PBEsol predicts that LaHg2 (P6/mmm) has an electronic DOS in a window of about ±0.2 eV centered on the Fermi energy of 0.697 states/eV per atom and an average electron speed at the Fermi level of 5.607 10⁵ m/s.
PBEsol predicts that B4NPSb2 (R3m) has a mean atomic volume of 13.4 Å³/atom.
PBEsol gives trigonal Ag₂CuSn (P3m1, no. 156) (at 8 GPa) an electronic DOS in a window of about ±0.4 eV centered on the Fermi energy of 0.326 states/eV per atom.
PBEsol gives tetragonal NaZnP (P4/nmm, no. 129) (-1.5% uniaxial strain along [001]) (remark: doubtful) a total (electronic + ionic) dielectric constant of 17.1.